First-principles data

1. CH2CH2OH/Ir(111) precovered with hfac at a density of 1.9 nm⁻², 1.61 nm² cell, hfac: hexafluoroacetylacetonate: rev-vdW-DF2 (remark: this method missed its lab check on clean surfaces) formation energy taking CH4(g), H2O(g) and H2(g) as reference states 1.08 eV